DFT results

B2CrGaO6 (R-3) | r2SCAN meta-GGA | calculated density: 4.61 g/cm3 | decomposition energy (negative if stable): 1 meV/atom | cohesive energy E_c: 5.98 eV/atom
C37Si35 (P-42m) | HSE06 hybrid DFT | calculated density: 3.25 g/cm3 | decomposition energy (negative if stable): 44 meV/atom
CoMn3MoN5 (P6_3mc) | r2SCAN meta-GGA | calculated density: 7.04 g/cm3 | decomposition energy (negative if stable): 37 meV/atom | cohesive energy E_c: 4.86 eV/atom | DOS at E_F: 0.07 per eV per atom
S5Se4Ta21 (C2/m) | r2SCAN+rVV10 | calculated density: 13.35 g/cm3 | decomposition energy (negative if stable): 53 meV/atom | cohesive energy E_c: 7.25 eV/atom | DOS at E_F: 0.53 per eV per atom
KTaSe2 (P63/mmc) | r2SCAN+rVV10 | calculated density: 7.05 g/cm3 | decomposition energy (negative if stable): 58 meV/atom | cohesive energy E_c: 4.76 eV/atom
MgPtZn2 (I4/mmm) | DFT (PBEsol) | calculated density: 10.01 g/cm3 | decomposition energy (negative if stable): 3 meV/atom | DOS at E_F: 0.24 per eV per atom
TiPd3 (P63/mmc) | DFT-LDA | calculated density: 10.83 g/cm3 | decomposition energy (negative if stable): 13 meV/atom | DOS at E_F: 0.42 per eV per atom
Ba6O18Ru4TiTl (P-3m1) | r2SCAN+rVV10 | calculated density: 6.64 g/cm3 | decomposition energy (negative if stable): 22 meV/atom | cohesive energy E_c: 5.58 eV/atom | DOS at E_F: 0.12 per eV per atom
NiOTh (P4/mmm) | r2SCAN meta-GGA | calculated density: 9.80 g/cm3 | cohesive energy E_c: 6.53 eV/atom | DOS at E_F: 0.302 per eV per atom
Zn11Ni9Al2O22(OH)2 (C2/m) | r2SCAN+U | calculated density: 6.24 g/cm3 | decomposition energy (negative if stable): 107 meV/atom
Al2MoO6 (P42/mnm) | r2SCAN meta-GGA | calculated density: 4.73 g/cm3 | decomposition energy (negative if stable): 60 meV/atom | cohesive energy E_c: 6.03 eV/atom
Ba2Sr2ZrW3O6N6 (C2) | r2SCAN+rVV10 | calculated density: 7.87 g/cm3 | decomposition energy (negative if stable): 11 meV/atom | cohesive energy E_c: 6.42 eV/atom
K16NiMo7O32 (Pm), no spin | r2SCAN+U | calculated density: 3.09 g/cm3
Ba5La3Sb6 (Pc) | r2SCAN+rVV10 | calculated density: 5.83 g/cm3 | decomposition energy (negative if stable): 23 meV/atom | cohesive energy E_c: 4.26 eV/atom | DOS at E_F: 0.64 per eV per atom
Ba24BrF23N8 (P1) | r2SCANh | calculated density: 5.06 g/cm3
BiO64W16Zr7 (P1) | r2SCAN meta-GGA | calculated density: 5.12 g/cm3 | decomposition energy (negative if stable): 59 meV/atom | cohesive energy E_c: 6.55 eV/atom